Q: What does DFT (PBEsol) give for V5W4S in #38?
A: The formation energy from the elements is -0.26 eV atom⁻¹.